Simulation summary

- an O vacancy near the interface of amorphous HfO2 on monolayer WSe2, 4.6 Å into the amorphous HfO2 from interface 1, at a site bonded to 4 Hf: HSE06+D3(BJ) (remark: one site in one model; a lower structure may be missing; this method missed its lab check) transition level above valence band of monolayer WSe2 (+2/0) 1.73 eV, transition level below conduction band of monolayer WSe2 (+2/0) 0.02 eV, transition level above valence band of amorphous HfO2 (+2/0) 4.07 eV, transition level below conduction band of amorphous HfO2 (+2/0) 1.48 eV